Simulation summary

Q: What does r2SCAN+rVV10 give for a top Zr atom (originally bonded to 6 F) carrying 4 hfac (the surface has 4 F fewer) on (100) surface of β-ZrF₄ (1.54 nm² surface cell) (remark: a state may be metastable; crowded by its periodic images)?
A: The atoms-in-molecules (AIM) Bader charge of Zr is 2.80 e, the overall QTAIM (Bader) charge of the ligands is -2.71 e, the outward displacement Δz of the zirconium atom is 3.96 Å, the shortest bond length between the Zr atom and the surface is 2.14 Å and the number of remaining Zr–surface bonds is 1.